formula & case & functional & remark & core-level Hf 4f7/2 binding-energy shift (relative to the substrate's own line) [eV] & initial-state part of the Hf 4f7/2 shift (relative to the substrate's own line) [eV] & final-state (screening) part of the Hf 4f7/2 shift (relative to the substrate's own line) [eV] \\
\hline
hydroxylated monoclinic HfO2(-111) surface (2.3 terminal OH/nm², 2.3 bridging OH/nm²) & surface Hf atom (bonded to 6 O, and to N of the adsorbate; 1.8 Å below the adsorbate-free surface's top heavy atom) beside the adsorbed product of the step O-Hf(NMe2)3* → O-HfH(NMe2)2* + MeN=CH2 (earlier: Hf(NMe2)4 binds at O-H and loses NMe2 as HNMe2), coverage 0.76 per nm² & r2SCAN ΔSCF on r2SCAN+rVV10 geometries & its lab check passed, but had no case like this; the product may have lower forms; less sure for a transition metal in a compound & -0.01 & 0.01 & -0.02 \\